Computed values

When the band of the Mo-O stretch of O bonded to Ga and Mo (one mode per cell) at the reacting site after the step MoO2Cl2 → MoO2Cl* + Cl* on clean GaN(101̄0) slab (in-plane cell area of 1.0 nm²) is calculated with PBEsol (remark: the product may have lower forms), the mean length of the bonds involved in the stretch is 1.783 Å.